First-principles data

hydroxylated (001) surface of monoclinic HfO₂ with 7.6 bridging OH groups per nm², band of the Hf-O stretch of O bonded to three Hf (mixed with the antisymmetric Hf-O stretch of O bonded to three Hf; the lower in wavenumber of 2 such; one mode per cell) at the reacting site after the step O-H* + O-HfCl3* → (O)2HfCl2* + HCl (earlier: HfCl4 binds at O-H and loses Cl as HCl; one surface proton had also moved), 1.1 nm² supercell
functional: r2SCAN+rVV10
remark: the product may have lower forms; less sure, as it couples to atoms that were held
weight of the assigned motion in the band: 31 %